First-principles data

Compound & Symmetry & Case & Theory & Remark & Result \\
\hline
baddeleyite (ZrO2) & - & substitutional As impurity at the Zr site, net spin 0 μB at charge +1 and 1 μB at charge 0 & HISS & one charge is never the lowest (negative U); such values missed their lab check & relaxation energy (charge +1, from the geometry of charge 0) 2.35 eV; relaxation energy (charge 0, from the geometry of charge +1) 2.40 eV \\
monoclinic HfO2 & P21/c & Ca on Hf's site next to interstitial F, net spin 0 μB at charge -1 and 1 μB at charge -2 & r²SCAN & the same atoms are lower as another defect; a lower electronic state was found; it has rearranged away from the named sites; one charge is never the lowest (negative U); from an extrapolated curve; such values missed their lab check & relaxation energy (charge -2, from the geometry of charge -1) 3.85 eV; Huang Rhys factor (charge -2, from the geometry of charge -1) 110 \\
alpha-Al2O3 & R-3c, #167 & substitutional Ni impurity at the Al site, net spin 0 μB at charge +1 and 1 μB at charge 0 & DD-r2SCAN & a lower electronic state was found; such values missed their lab check & relaxation energy (charge +1, from the geometry of charge 0) 1.27 eV; Huang Rhys factor (charge +1, from the geometry of charge 0) 16; effective phonon energy (charge +1, along the +1/0 configuration coordinate) 69 meV; relaxation energy (charge 0, from the geometry of charge +1) 1.35 eV; Huang Rhys factor (charge 0, from the geometry of charge +1) 18; effective phonon energy (charge 0, along the +1/0 configuration coordinate) 68 meV \\
β-Ga2O3 & C2/m & Al on Ga's site next to a vacancy of O, on the O site with 3 Ga neighbours at a mean 1.91 Å and the Ga site with 6 O neighbours at a mean 2.00 Å, net spin 0 μB at charge +2 and 1 μB at charge +1, in a metastable form at charge +2 & r²SCAN & one charge is never the lowest (negative U); the pair isn't bound at some charges; such values missed their lab check & relaxation energy (charge +2, from the geometry of charge +1) 1.72 eV \\
α-quartz SiO2 & P3221 & Ga on Si's site next to Zr on Si's site, net spin 2 μB at charge +1 and 1 μB at charge 0, in a metastable form at charge 0 & HSE & it has rearranged away from the named sites; the same atoms are lower as another defect; from an extrapolated curve; such values missed their lab check & relaxation energy (charge +1, from the geometry of charge 0) 2.04 eV \\
rutile GeO2 & P42/mnm, #136 & substitutional Ru impurity at the Ge site, net spin 3 μB at charge +1 and 2 μB at charge 0 & r²SCAN & such values missed their lab check & relaxation energy (charge +1, from the geometry of charge 0) 0.64 eV; Huang Rhys factor (charge +1, from the geometry of charge 0) 9.1; effective phonon energy (charge +1, along the +1/0 configuration coordinate) 57 meV; relaxation energy (charge 0, from the geometry of charge +1) 0.65 eV; Huang Rhys factor (charge 0, from the geometry of charge +1) 9.3; effective phonon energy (charge 0, along the +1/0 configuration coordinate) 58 meV \\
HfZrO4 & Pc, #7 & substitutional Rh impurity at the Hf site, net spin 1 μB at charge 0 and 0 μB at charge -1 & HISS & such values missed their lab check & relaxation energy (charge 0, from the geometry of charge -1) 0.96 eV; Huang Rhys factor (charge 0, from the geometry of charge -1) 18; effective phonon energy (charge 0, along the 0/-1 configuration coordinate) 45 meV; relaxation energy (charge -1, from the geometry of charge 0) 0.99 eV; Huang Rhys factor (charge -1, from the geometry of charge 0) 20; effective phonon energy (charge -1, along the 0/-1 configuration coordinate) 42 meV \\
bromellite (BeO) & - & substitutional B impurity at the Be site, net spin 1 μB at charge -2 and 0 μB at charge -3, in a metastable form at charge -2 & HSE & one charge is never the lowest (negative U); such values missed their lab check & relaxation energy (charge -2, from the geometry of charge -3) 2.41 eV; relaxation energy (charge -3, from the geometry of charge -2) 2.52 eV \\
zincite (ZnO) & - & substitutional N impurity at the O site paired with an interstitial H atom, net spin 1 μB at charge +1 and 0 μB at charge 0, in a metastable form at charge 0 & HSE & from an extrapolated curve; such values missed their lab check & relaxation energy (charge +1, from the geometry of charge 0) 0.69 eV \\
4H-SiC & P63mc & Ge on Si's site next to Mg on Si's site, on the hexagonal site of Si and the quasi-cubic site of Si, net spin 3 μB at charge +1 and 2 μB at charge 0 & DD-r2SCAN & the pair isn't bound at some charges; such values missed their lab check & relaxation energy (charge +1, from the geometry of charge 0) 0.31 eV; Huang Rhys factor (charge +1, from the geometry of charge 0) 4.8; effective phonon energy (charge +1, along the +1/0 configuration coordinate) 53 meV; relaxation energy (charge 0, from the geometry of charge +1) 0.34 eV; Huang Rhys factor (charge 0, from the geometry of charge +1) 5.0; effective phonon energy (charge 0, along the +1/0 configuration coordinate) 59 meV \\
hafnon (HfSiO4) & - & substitutional Mn impurity at the Hf site, net spin 5 μB at charge +2 and 4 μB at charge +1 & HSE & the spin is unsure; such values missed their lab check & relaxation energy (charge +1, from the geometry of charge +2) 1.68 eV \\
wurtzite GaN & P63mc, #186 & interstitial Ta atom, net spin 0 μB at charge +5 and 1 μB at charge +4 & DD-r2SCAN & the same atoms are lower as another defect; an unsure charge correction; such values missed their lab check & relaxation energy (charge +5, from the geometry of charge +4) 0.74 eV; Huang Rhys factor (charge +5, from the geometry of charge +4) 24; effective phonon energy (charge +5, along the +5/+4 configuration coordinate) 27 meV; relaxation energy (charge +4, from the geometry of charge +5) 0.81 eV; Huang Rhys factor (charge +4, from the geometry of charge +5) 26; effective phonon energy (charge +4, along the +5/+4 configuration coordinate) 27 meV \\
h-BN & P63/mmc & C on N's site, net spin 1 μB at charge 0 and 0 μB at charge -1 & DD-r2SCAN & such values missed their lab check & relaxation energy (charge 0, from the geometry of charge -1) 0.45 eV; Huang Rhys factor (charge 0, from the geometry of charge -1) 3.3; effective phonon energy (charge 0, along the 0/-1 configuration coordinate) 125 meV; relaxation energy (charge -1, from the geometry of charge 0) 0.45 eV; Huang Rhys factor (charge -1, from the geometry of charge 0) 3.2; effective phonon energy (charge -1, along the 0/-1 configuration coordinate) 128 meV \\
hexagonal La2O3 & P-3m1, #164 & substitutional Cr impurity at the La site, net spin 3 μB at charge 0 and 4 μB at charge -1 & HSE & such values missed their lab check & relaxation energy (charge 0, from the geometry of charge -1) 1.69 eV; relaxation energy (charge -1, from the geometry of charge 0) 1.93 eV \\
bixbyite In2O3 & - & substitutional F impurity at the O site paired with a vacancy on the In sublattice, on the In site with 6 O neighbours at a mean 2.19 Å, net spin 1 μB at charge -1 and 0 μB at charge -2 & r²SCAN & one charge is never the lowest (negative U); such values missed their lab check & relaxation energy (charge -1, from the geometry of charge -2) 0.49 eV; Huang Rhys factor (charge -1, from the geometry of charge -2) 15; effective phonon energy (charge -1, along the -1/-2 configuration coordinate) 22 meV; relaxation energy (charge -2, from the geometry of charge -1) 0.88 eV; Huang Rhys factor (charge -2, from the geometry of charge -1) 25; effective phonon energy (charge -2, along the -1/-2 configuration coordinate) 30 meV \\
cubic Y2O3 & Ia-3 & Sb on Y's site, on the Y site with 6 O neighbours at a mean 2.28 Å, net spin 0 μB at charge +2 and 1 μB at charge +1 & HISS & one charge is never the lowest (negative U); such values missed their lab check & relaxation energy (charge +2, from the geometry of charge +1) 2.03 eV; Huang Rhys factor (charge +2, from the geometry of charge +1) 33; effective phonon energy (charge +2, along the +2/+1 configuration coordinate) 60 meV; relaxation energy (charge +1, from the geometry of charge +2) 1.33 eV; Huang Rhys factor (charge +1, from the geometry of charge +2) 27; effective phonon energy (charge +1, along the +2/+1 configuration coordinate) 45 meV \\
cubic diamond (C) & - & substitutional Cd dopant, net spin 2 μB at charge 0 and 1 μB at charge -1 & HISS & such values missed their lab check & relaxation energy (charge 0, from the geometry of charge -1) 0.14 eV; Huang Rhys factor (charge 0, from the geometry of charge -1) 2.6; effective phonon energy (charge 0, along the 0/-1 configuration coordinate) 52 meV; relaxation energy (charge -1, from the geometry of charge 0) 0.14 eV; Huang Rhys factor (charge -1, from the geometry of charge 0) 2.6; effective phonon energy (charge -1, along the 0/-1 configuration coordinate) 55 meV \\
zinc-blende GaP & F-43m, #216 & substitutional Rh impurity at the Ga site, net spin 3 μB at charge -1 and 2 μB at charge -2 & HSE & such values missed their lab check & relaxation energy (charge -1, from the geometry of charge -2) 0.20 eV; Huang Rhys factor (charge -1, from the geometry of charge -2) 11; effective phonon energy (charge -1, along the -1/-2 configuration coordinate) 16 meV; relaxation energy (charge -2, from the geometry of charge -1) 0.19 eV; Huang Rhys factor (charge -2, from the geometry of charge -1) 11; effective phonon energy (charge -2, along the -1/-2 configuration coordinate) 16 meV \\
rutile TiO2 & P42/mnm, #136 & substitutional Mo impurity at the Ti site, net spin 2 μB at charge 0 and 3 μB at charge -1, in a metastable form at charge 0 & HISS & depends on the cell's size; such values missed their lab check & relaxation energy (charge 0, from the geometry of charge -1) 0.91 eV; Huang Rhys factor (charge 0, from the geometry of charge -1) 13; effective phonon energy (charge 0, along the 0/-1 configuration coordinate) 63 meV; relaxation energy (charge -1, from the geometry of charge 0) 0.84 eV; Huang Rhys factor (charge -1, from the geometry of charge 0) 13; effective phonon energy (charge -1, along the 0/-1 configuration coordinate) 60 meV \\
beta-Si3N4 & - & substitutional Al impurity at the Si site paired with a Si antisite on the N site, on the N site with 3 Si neighbours at a mean 1.74 Å, net spin 1 μB at charge -1 and 0 μB at charge -2 & HISS & one charge is never the lowest (negative U); the pair isn't bound at some charges; such values missed their lab check & relaxation energy (charge -1, from the geometry of charge -2) 1.06 eV; Huang Rhys factor (charge -1, from the geometry of charge -2) 35; effective phonon energy (charge -1, along the -1/-2 configuration coordinate) 26 meV; relaxation energy (charge -2, from the geometry of charge -1) 1.11 eV; Huang Rhys factor (charge -2, from the geometry of charge -1) 37; effective phonon energy (charge -2, along the -1/-2 configuration coordinate) 26 meV \\
luzonite-type Ga3AlAs4 & - & interstitial Si atom, an ordered alloy & r2SCAN with HSE06 band edges & a lower state may be missing; unreliable, as a larger cell changes the relaxation energy greatly & relaxation energy (electron capture at charge +1) 0.90 eV; mean phonon energy (electron capture at charge +1) 14 meV \\
zinc-blende SiGe & - & substitutional P impurity at the Ge site paired with a vacancy on the Ge sublattice, an ordered alloy, net spin 1 μB at charge 0 and 0 μB at charge -1 & HISS & the same atoms are lower as another defect; it has rearranged away from the named sites; a lower electronic state was found; such values missed their lab check & relaxation energy (charge 0, from the geometry of charge -1) 0.43 eV; relaxation energy (charge -1, from the geometry of charge 0) 0.26 eV \\
zinc-blende GaAs & F-43m & Zn on Ga's site next to a vacancy of As, net spin 1 μB at charge +1 and 0 μB at charge 0, in a metastable form at charge 0 & HSE & one charge is never the lowest (negative U); from an extrapolated curve; such values missed their lab check & relaxation energy (charge +1, from the geometry of charge 0) 0.67 eV \\
cubic Sc2O3 & Ia-3, #206 & vacancy on the Sc sublattice, on the Sc site with 6 O neighbours at a mean 2.12 Å, net spin 0 μB at charge -1 and 1 μB at charge -2, in a metastable form at charge -2 & HISS & one charge is never the lowest (negative U); a lower electronic state was found; such values missed their lab check & relaxation energy (charge -1, from the geometry of charge -2) 3.46 eV; relaxation energy (charge -2, from the geometry of charge -1) 4.43 eV \\
diamond cubic Si & Fd-3m, #227 & interstitial N atom paired with an interstitial O atom, net spin 0 μB at charge +1 and 1 μB at charge 0 & DD-r2SCAN & one charge is never the lowest (negative U); from an extrapolated curve; such values missed their lab check & relaxation energy (charge 0, from the geometry of charge +1) 0.39 eV \\
antiferrodistortive SrTiO3 & - & substitutional Mo impurity at the Ti site, net spin 0 μB at charge +2 and 1 μB at charge +1 & HISS & depends on the cell's size; may include a distortion of the host itself; such values missed their lab check & relaxation energy (charge +2, from the geometry of charge +1) 1.10 eV; Huang Rhys factor (charge +2, from the geometry of charge +1) 19; effective phonon energy (charge +2, along the +2/+1 configuration coordinate) 50 meV; relaxation energy (charge +1, from the geometry of charge +2) 1.10 eV; Huang Rhys factor (charge +1, from the geometry of charge +2) 19; effective phonon energy (charge +1, along the +2/+1 configuration coordinate) 52 meV \\
zinc-blende GaSb & - & substitutional Rh impurity at the Ga site & DD-RSH-CAM & an unsure finite-size correction; a lower state may be missing; unreliable, as a larger cell changes the relaxation energy greatly & relaxation energy (electron capture at charge 0) 0.14 eV; mean phonon energy (electron capture at charge 0) 17 meV \\
diamond-cubic Ge & - & substitutional Al dopant paired with a substitutional S dopant, net spin 0 μB at charge +1 and 1 μB at charge 0 & HSE & depends on the cell's size; such values missed their lab check & relaxation energy (charge +1, from the geometry of charge 0) 0.04 eV; Huang Rhys factor (charge +1, from the geometry of charge 0) 3.1; effective phonon energy (charge +1, along the +1/0 configuration coordinate) 14 meV; relaxation energy (charge 0, from the geometry of charge +1) 0.04 eV; Huang Rhys factor (charge 0, from the geometry of charge +1) 2.7; effective phonon energy (charge 0, along the +1/0 configuration coordinate) 13 meV \\
zinc-blende ZnSe & F-43m, #216 & vacancy on the Se sublattice, net spin 1 μB at charge +1 and 0 μB at charge 0 & DD-r2SCAN & one charge is never the lowest (negative U); such values missed their lab check & relaxation energy (charge 0, from the geometry of charge +1) 1.30 eV \\
ZnTe & F-43m & interstitial H, net spin 1 μB at charge 0 and 0 μB at charge -1 & HISS & one charge is never the lowest (negative U); from an extrapolated curve; such values missed their lab check & relaxation energy (charge 0, from the geometry of charge -1) 1.24 eV \\
cubic AlAs & - & vacancy on the Al sublattice, net spin 2 μB at charge -1 and 1 μB at charge -2 & HISS & the spin is unsure; such values missed their lab check & relaxation energy (charge -1, from the geometry of charge -2) 0.33 eV; Huang Rhys factor (charge -1, from the geometry of charge -2) 21; effective phonon energy (charge -1, along the -1/-2 configuration coordinate) 15 meV; relaxation energy (charge -2, from the geometry of charge -1) 0.39 eV; Huang Rhys factor (charge -2, from the geometry of charge -1) 24; effective phonon energy (charge -2, along the -1/-2 configuration coordinate) 15 meV \\
zinc-blende ZnS & F-43m, #216 & substitutional N impurity at the S site, net spin 1 μB at charge 0 and 0 μB at charge -1 & DD-r2SCAN & from an extrapolated curve; such values missed their lab check & relaxation energy (charge 0, from the geometry of charge -1) 0.60 eV \\